First-principles data

WMoIr2Co4 (Amm2) by PET-OMat-S (machine-learned potential) => K0 267 GPa